First-principles data

C (space group Fd-3m, No. 227), [111] compression with full transverse and shear relaxation by PBEsol -> true compressive stress at 0.8% compression 9.91 GPa, true compressive stress at 2% compression 25.6 GPa, true compressive stress at 4% compression 54.2 GPa, true compressive stress at 6% compression 85.5 GPa, true compressive stress at 8% compression 119.7 GPa, true compressive stress at 10% compression 156.7 GPa
Ir (space group Fm-3m, No. 225), [100] compression with full transverse and shear relaxation by r2SCAN -> true compressive stress at 0.8% compression 3.97 GPa, true compressive stress at 2% compression 10.2 GPa, true compressive stress at 4% compression 20.7 GPa, true compressive stress at 6% compression 31.1 GPa, true compressive stress at 8% compression 40.7 GPa
CSi (space group P6_3mc, No. 186), 4H, compression ∥ [2-1-10], uniaxial stress condition by PBEsol (remark: past the first instability in r2SCAN) -> true compressive stress at 18% compression 122.1 GPa, true compressive stress at 19.2% compression 125.6 GPa, true compressive stress at 20% compression 124.1 GPa, true compressive stress at 20.5% compression 121.1 GPa, true compressive stress at 21% compression 118.8 GPa, true compressive stress at 22% compression 108.6 GPa
LiO3Ta (space group R3c, No. 161), structure type LiNbO3, compressive load ∥ [2-1-10], other σ_ij = 0 by r2SCAN -> true compressive stress at 12% compression 23.8 GPa, true compressive stress at 14% compression 25.9 GPa, true compressive stress at 15.4% compression 26.3 GPa, true compressive stress at 16% compression 26.3 GPa, true compressive stress at 17% compression 25.8 GPa, true compressive stress at 18% compression 23.4 GPa
O2Si (space group P3_121, No. 152), α-quartz, uniaxial compression along [10-10], all other stress components relaxed by PBEsol -> true compressive stress at 22.9% compression 24.2 GPa, true compressive stress at 24% compression 23.5 GPa, true compressive stress at 26% compression 19.7 GPa
MoSi2 (space group I4/mmm, No. 139), C11b phase, under uniaxial compressive stress along [110] by PBEsol -> true compressive stress at 0.8% compression 3.66 GPa, true compressive stress at 2% compression 9.50 GPa, true compressive stress at 4% compression 20.1 GPa, true compressive stress at 6% compression 31.7 GPa, true compressive stress at 8% compression 44.1 GPa, true compressive stress at 10% compression 57.0 GPa
W (space group Im-3m), in compression along [100], other stresses relaxed by RPBE -> true compressive stress at 10.9% compression 44.7 GPa, true compressive stress at 12% compression 43.4 GPa, true compressive stress at 14% compression 33.4 GPa
TiN (space group Fm-3m), in compression along [111], other stresses relaxed by r2SCAN -> true compressive stress at 12% compression 54.6 GPa, true compressive stress at 14% compression 62.2 GPa, true compressive stress at 16% compression 68.3 GPa, true compressive stress at 18% compression 72.2 GPa, true compressive stress at 19.3% compression 72.8 GPa, true compressive stress at 20% compression 72.5 GPa
Si2W (space group I4/mmm, No. 139), C11b phase, under uniaxial compressive stress along [110] by PBEsol -> true compressive stress at 0.8% compression 3.91 GPa, true compressive stress at 2% compression 10.1 GPa, true compressive stress at 4% compression 21.4 GPa, true compressive stress at 6% compression 33.7 GPa, true compressive stress at 8% compression 46.8 GPa, true compressive stress at 10% compression 60.5 GPa
GaN (space group P6_3mc, No. 186), wurtzite phase, under uniaxial compressive stress in the [2-1-10] direction by PBEsol (remark: past the first instability in r2SCAN) -> true compressive stress at 16% compression 64.3 GPa, true compressive stress at 18% compression 77.7 GPa, true compressive stress at 20% compression 92.3 GPa, true compressive stress at 22% compression 108.1 GPa, true compressive stress at 24% compression 126.1 GPa, true compressive stress at 26% compression 139.3 GPa
Co (space group P6_3/mmc, No. 194), [0001] compression with full transverse and shear relaxation by PBEsol -> true compressive stress at 0.8% compression 3.47 GPa, true compressive stress at 2% compression 8.82 GPa, true compressive stress at 4% compression 18.3 GPa, true compressive stress at 6% compression 28.1 GPa, true compressive stress at 8% compression 37.7 GPa, true compressive stress at 10% compression 44.7 GPa
LiNbO3 (space group R3c, No. 161), structure type LiNbO3, compressive load ∥ [0001], other σ_ij = 0 by r2SCAN (remark: past the first instability in r2SCAN) -> true compressive stress at 18% compression 38.3 GPa, true compressive stress at 20% compression 42.3 GPa, true compressive stress at 22% compression 46.1 GPa, true compressive stress at 24% compression 49.6 GPa, true compressive stress at 26% compression 52.5 GPa, true compressive stress at 26.5% compression 52.9 GPa